{"formula": "lithium plutonium nitride (Li₂PuN₂)", "sg": "P3̄m1, #164", "xc": "r²SCAN", "reflection dip wavelength λ_dip [nm]": 480, "reflectance at the dip [%]": 20}
{"formula": "LaNPRh", "sg": "P4/nmm, #129", "xc": "r²SCAN", "reflection dip wavelength λ_dip [nm]": 570, "reflectance at the dip [%]": 27}
{"formula": "intermetallic Sr₄CuAu₃", "sg": "Pmm2, #25", "xc": "r²SCAN", "reflection dip wavelength λ_dip [nm]": 390, "reflectance at the dip [%]": 35}
{"formula": "Y3NbPd12", "sg": "P4/mmm", "xc": "r²SCAN", "reflection dip wavelength λ_dip [nm]": 550, "reflectance at the dip [%]": 50}
{"formula": "Cu₃GeSSe₃", "sg": "Cm, #8", "xc": "r²SCAN", "reflection dip wavelength λ_dip [nm]": 500, "reflectance at the dip [%]": 21}
{"formula": "intermetallic LaPdAg", "sg": "P6̄2m, #189", "xc": "r²SCAN", "reflection dip wavelength λ_dip [nm]": 480, "reflectance at the dip [%]": 37}
{"formula": "holmium sulfide (Ho₅S₇)", "sg": "C2/m, #12", "xc": "r²SCAN", "reflection dip wavelength λ_dip [nm]": 600, "reflectance at the dip [%]": 14}
{"formula": "Sc4FePd3", "sg": "P4/mmm", "xc": "r²SCAN", "reflection dip wavelength λ_dip [nm]": 400, "reflectance at the dip [%]": 30}
{"formula": "CoNiAs2", "sg": "P-3m1", "xc": "r²SCAN", "reflection dip wavelength λ_dip [nm]": 410, "reflectance at the dip [%]": 32}
{"formula": "BiGe₂Sr₂", "sg": "Cmmm, #65", "xc": "r2SCAN+rVV10", "reflection dip wavelength λ_dip [nm]": 670, "reflectance at the dip [%]": 35}
{"formula": "intermetallic Zr₂Ir₂Al", "sg": "Immm, #71", "xc": "r²SCAN", "reflection dip wavelength λ_dip [nm]": 550, "reflectance at the dip [%]": 40}
{"formula": "zirconium nitride (Zr₄N₅)", "sg": "C2/m, #12", "xc": "r²SCAN", "reflection dip wavelength λ_dip [nm]": 600, "reflectance at the dip [%]": 14}
{"formula": "Co3Ni", "sg": "Pm-3m", "xc": "r²SCAN", "reflection dip wavelength λ_dip [nm]": 470, "reflectance at the dip [%]": 55}
{"formula": "calcium nickel rhodium carbide (CaNiRh₂C)", "sg": "P4/mmm, #123", "xc": "r²SCAN", "reflection dip wavelength λ_dip [nm]": 390, "reflectance at the dip [%]": 43}
{"formula": "TaMoGa", "sg": "I4mm", "xc": "r²SCAN", "reflection dip wavelength λ_dip [nm]": 420, "reflectance at the dip [%]": 51}
{"formula": "intermetallic LaZn₂Ga", "sg": "Amm2, #38", "xc": "r²SCAN", "reflection dip wavelength λ_dip [nm]": 690, "reflectance at the dip [%]": 60}